First-principles data

RuF2* → RuF* + F* on Ru(0001); harmonic transition-state theory on optB88-vdW//rev-vdW-DF2 (remark: the same calculation in rev-vdW-DF2 missed its lab check on barriers); log10 k_fwd (s⁻¹) at 200 °C: 11.5; log10 k_fwd (s⁻¹) at 300 °C: 11.7; log10 k_fwd (s⁻¹) at 400 °C: 11.9; log10(k_rev/s⁻¹) at 300 °C, per site at unit coverages: 7.9
SiHCl(ads) → SiH(ads) + Cl(ads) on Si-terminated RhSi(011) (MnP type, axes b < a < c); harmonic transition-state theory on optB88-vdW//rev-vdW-DF2 (remark: the same calculation in rev-vdW-DF2 missed its lab check on barriers); log10 k_fwd (s⁻¹) at 200 °C: 9.3; log10 k_fwd (s⁻¹) at 300 °C: 9.9; log10 k_fwd (s⁻¹) at 400 °C: 10.3; log10(k_rev/s⁻¹) at 300 °C, per site at unit coverages: 9.4